Calculated properties

Ag in place of one Al atom 2.9 Å below the Al-terminated NiAl(100) surface; rev-vdW-DF2 (remark: this method missed its lab check on pure metals); solute segregation energy (zero at the corresponding site 5.7 Å deep, negative where this site is more stable): -0.41 eV
cadmium selenide in P63mc, #186, Zn substituting for Cd at the I2 intrinsic stacking fault on (0001), net charge 0 e; HSE06 on r²SCAN geometries (VASP) (remark: not checked against measurements); E_seg at the site nearest the fault plane, negative for binding: -0.003 eV; ΔE_seg (most favorable site near the fault, negative = segregation favored): -0.001 eV